DFT results

AM05 predicts that the point defect Co(Fe) (site 1 of 2) in YbFe2 (space group P63/mmc, #194) (12.5% Co-doped) (remark: 4f moments left out) has an electronic density of states near the Fermi level (within about 0.4 eV) of 1.198 states/eV per atom, a spin polarisation in the vicinity of the Fermi level of -33.36 %, a cell spin magnetic moment of 13.76 μB and a maximum local spin moment of 1.894 μB.

GFN1-xTB (tight binding) predicts that ZrMo2VS8 (space group Pmm2, #25) (remark: doubtful: it relaxed to a cell whose proportions differ from the given one's by over 8%) has an electronic density of states near the Fermi level (within about 0.4 eV) of 0.787 states/eV per atom.

HSE06 predicts that a (100)-oriented GaBiO4 surface (space group Cmmm, #65) (9.9 Å thick) has a computed minimum direct band gap of 0.348 eV.

HSEsol gives Nb2Co2Cu (space group P4/mbm, #127) a computed energy band gap of 0.00 eV.

PET-MAD-S 1.6 (machine-learned potential) gives Ca4Ir (space group I41/amd, #141) a formation enthalpy of -0.27 eV/atom.

r2SCAN gives CaZn (space group R-3m) an a of 4.364 Å, a c-axis length of 21.06 Å, a ρ of 3.025 g/cm^3, an avg. NN distance r_NN of 2.823 Å and a minimum interatomic distance of 2.520 Å. In experiments on CaZn (CrB type, Cmcm), the density is 3.23 g/cm³ (X-ray density, X-ray diffraction).

PBEsol gives the point defect Va(Li)^{0} (site 2 of 5) in Li8TeSe3O16 (space group P2, #3) (cell size N_atoms = 28) a cell spin magnetic moment of 1 μB and a maximum local spin moment of 0.214 μB.

HSEsol gives the (100) surface of Ti2CuH2 (space group I4/mmm) (9.3 Å film) an electronic density of states near the Fermi level (within about 0.2 eV) of 0.343 states/eV per atom.

PBEsol gives U2Ru2Sn (space group P4/mbm) an electronic density of states near the Fermi level (within about 0.4 eV) of 1.981 states/eV per atom.

WC predicts that the (010) surface of Ba2PtAs2 (space group C2/m) (8.5 Å film) (remark: doubtful: it includes the strain energy of another functional's geometry) has a surface energy γ of 0.90 J m-2.

PBEsol gives TiPt5 (space group Cmmm) a bulk modulus B of 270 GPa.

r2SCAN+SOC predicts that a (10-10)-oriented La2Ir surface (space group P-3m1, #164) (14.6 Å thick) has an electron work function of 2.54 eV.

r2SCAN predicts that a vanadium substitutional on Ca in monocalcium aluminate (space group P21/m, #11) (1-in-4 replacement) has an energy of substitution of 3.68 eV.

r2SCAN+SOC gives the point defect Ag(Al) in MoSi2-type Au2Al (1-in-9 replacement) an electronic density of states near the Fermi level (within about 0.4 eV) of 0.242 states/eV per atom.

HSE06 gives the point defect Pd(In) in indium disilicate (space group C2/m, #12) (1-in-6 replacement) (remark: doubtful: it includes the strain energy of another functional's geometry) an energy of substitution of 4.55 eV.

v2-sregTM gives a (10-10) film of InBiO2 (about 9 Å thick (on the ordered crystal's own axes)) an electron work function of 4.25 eV.

PBEsol predicts that a (001)-oriented Cs3H2F surface (space group Immm, #71) (19.6 Å thick) has an ionization potential (IP) of 2.95 eV.

rVV10 gives the point defect Ge(Se) in 1T-tin(IV) selenide (space group P-3m1, #164) (1-in-18 replacement) (remark: doubtful: it relaxed to a cell whose proportions differ from the given one's by over 8%) an energy of substitution of 0.73 eV.

HSE12s gives a (0001)-oriented Rh3In4 surface (space group R-3m, #166) (14.5 Å thick) (remark: doubtful) an electron work function of 4.20 eV.

PBEsol gives the (11-20) surface of Al2PSb (space group R3m) (8.2 Å film) an ionization potential (IP) of 5.13 eV.

HSE06 predicts that Zr2TiSe3Te3 (space group Cm, #8) has an electronic density of states near the Fermi level (within about 0.4 eV) of 0.170 states/eV per atom.

PBEsol predicts that the point defect Ca(Pb)^{0} in CaPb3 (space group Pm-3m, #221) (32-atom host supercell, Ca-rich regime) has a defect formation energy of -0.79 eV.

PBEsol gives SrCa2O3 (space group P-3m1, #164) a V/N of 14.7 Å3/atom.

rVV10 predicts that GaAlS3 (space group Cmc21) (remark: without LO-TO splitting) has a highest phonon wavenumber at q = 0 (without LO–TO splitting) of 398 cm⁻¹.

HSE06 predicts that a (11-20)-oriented CaAuAs surface (space group P-6m2, #187) (15.2 Å thick) (remark: doubtful: it includes the strain energy of another functional's geometry) has a surface energy γ of 0.80 J m-2.

rev-vdW-DF2 predicts that SrAg2GaSn (space group Imm2, #44) has an electronic density of states near the Fermi level (within about 0.4 eV) of 0.425 states/eV per atom.

r2SCAN gives the point defect As(i)^{0} in ordered GaAs0.8Sb0.2 (space group I-4, #82) (cell size N_atoms = 40) a greatest distance moved by any host atom of 1.038 Å.

TM predicts that Ta10CoIr (space group C2/m, #12) (remark: doubtful: it includes the strain energy of another functional's geometry) has an enthalpy of mixing ΔH_mix from the Cmmm end members Ta5Ir and Ta5Co of 3.225 meV per atom.

PET-OMat-S (machine-learned potential) gives the point defect Sn(Sb) in Ti6CSb (space group R-3, #148) (1-in-4 replacement) an energy of substitution of 0.27 eV.

mBEEF predicts that LiMg2InSe4 (space group Ama2, #40) has a V/N of 26.2 Å3/atom.

PBEsol predicts that the point defect Ru(i)^{0} in Ta2RuCoSi2 (space group R-3m, #166) (cell size N_atoms = 24) has an electronic density of states near the Fermi level (within about 0.4 eV) of 0.545 states/eV per atom.

MACE-MPA-0+D3(BJ) (machine-learned potential) gives the point defect Va(Ga)^{0} in ordered In0.75Ga0.25Se (space group R3m, #160) (supercell size: 32 atoms, reference: pure elements) a defect formation energy of 1.87 eV.